Calculated properties

We ran r2SCAN meta-GGA on SnO2 (P42/mnm) with Ti on 4.17% of the Sn sites (1.1×10²¹ cm⁻³) (periodic array of neutral dopants, at the undoped r2SCAN lattice, no spin-orbit coupling) (remark: not checked against measurements) and found that its mean energy of the lowest Ti d level in the conduction band (above the valence band edge) is 2.91 eV, its bottom of the lowest Ti d level in the conduction band (above the valence band edge) is 2.87 eV, its top of the lowest Ti d level in the conduction band (above the valence band edge) is 2.94 eV, its filling of the lowest Ti d level in the conduction band is 0.0 % and its share on Ti of the lowest Ti d level in the conduction band is 81 %.